First-principles data

Measurements on CuInTe2 (I-42d) find a density of 6.1 g/cm³ (chalcopyrite) and a cohesive energy of 2.78 eV per atom (heat of atomization). According to DFT (r2SCAN), chalcopyrite copper indium ditelluride has a density ρ of 5.94 g/cm^3, a ΔE vs. competing phases of -31 meV per atom and a cohesive energy Ec of 3.07 eV atom⁻¹.
At the r2SCAN+rVV10 level, tetragonal Ta4CoSi [P4/mcc] shows a total solar absorptance of a smooth, flat surface of 43 %, a LSPR quality factor −ε′/ε″ (λ = 633 nm) of 0.00 and an optical reflectivity at a wavelength of 633 nm of 54 %.
At the DFT-PBEsol level, orthorhombic PdAu2O4 [Cmmm] shows a density ρ of 9.15 g/cm^3.
According to phonons alone in r2SCAN, at 300 K, TiGeTe [P4/nmm] has an electron λ_mfp (300 K, r2SCAN) of 13.4 nm.
At the DFT (r2SCAN) level, monoclinic ScTaO3F2 [P2_1/c] (NM calculation) shows an atomic volume of 13.1 A^3/atom.
At the hybrid DFT (HSE06) level, orthorhombic LiDyTi2O6 [Pmc2_1] (remark: 4f levels left out) shows a computed band-gap energy of 4.90 eV.
According to r2SCAN+rVV10, tetragonal PbLa2Se4 [I-42d] has an atomic volume of 27.0 A^3/atom.
According to time-dependent r2SCAN, rhombohedral perovskite lanthanum aluminum oxide has a position of the main maximum of −Im(1/ε) in TD-DFT of 31.3 eV.
According to r2SCAN+rVV10, BaMo2As2 [P-6m2] has a current spin polarization (I_maj − I_min)/(I_maj + I_min) of 0.0 %, a Fermi velocity (RMS average) of 2.47 10⁵ m/s, a ħω_p (minimum over directions) of 0.60 eV, a ρ × λ of 55.0 10⁻¹⁶ Ω m², a resistivity × electron MFP, best axis of 20.7 10⁻¹⁶ Ω m² and a resistivity times electron mean free path along the axis where the product is largest of 317.2 10⁻¹⁶ Ω m².
According to DFT-PBEsol, hexagonal LaCd2 [P6/mmm] has an atomic volume of 25.3 A^3/atom.
According to DFT (r2SCAN), T2-MgAl2C2 has a magnetic moment of 0.00 μB per atom.
At the DFT (r2SCAN) level, SrZnInP2 [R-3m] shows a computed band-gap energy of 0.92 eV.